DFT results

gas-phase dissociation SiH2(iBu)⁺ → SiH2 + iBu⁺ (rearranged) by ωB97M-V//ωB97X-D3(BJ) (remark: not checked against measurements) => ΔE_diss(0 K) 2.25 eV
reaction CuCl(OH2)⁺(g) → Cu(OH2)⁺(g) + Cl(g) by ωB97M-V//ωB97X-D3(BJ) (remark: not checked against measurements; the double hybrid and the other functionals disagree) => ΔE_diss(0 K) 1.85 eV
Te(NCO)⁺ formation via neutral loss of NCO from Te(NCO)2⁺ in the gas phase by ωB97M-V//ωB97X-D3(BJ) (remark: not checked against measurements) => ΔE_diss(0 K) 2.64 eV
reaction SeOBr2⁺(g) → SeOBr⁺(g) + Br(g) by ωB97M-V//ωB97X-D3(BJ) (remark: not checked against measurements) => ΔE_diss(0 K) 0.62 eV
gas-phase dissociation TiCl2(NEtMe)⁻ → TiCl(NEtMe) + Cl⁻ by ωB97M-V//ωB97X-D3(BJ) (remark: not checked against measurements) => ΔE_diss(0 K) 2.54 eV
the gas-phase dissociation AgCl(CO)⁻ → Ag(CO) + Cl⁻ by ωB97M-V//ωB97X-D3(BJ) (remark: not checked against measurements) => ΔE_diss(0 K) 1.55 eV
the gas-phase dissociation SiBr2I⁻ → SiBr2⁻ + I by ωB97M-V//ωB97X-D3(BJ) (remark: not checked against measurements) => ΔE_diss(0 K) 3.16 eV
gas-phase dissociation ZnH(NEtMe)⁺ → Zn(NEtMe)⁺ + H by ωB97M-V//ωB97X-D3(BJ) (remark: not checked against measurements) => ΔE_diss(0 K) 3.28 eV